DFT results

Within r²SCAN, orthorhombic Al1 Cu3 In2 Y3 [Amm2, no. 38] (remark: doubtful: the reference from which the result counts may be unsound) is found to have a formation energy referenced to the P6̄2m phases of YCuIn and YCuAl of 1.746 meV atom⁻¹.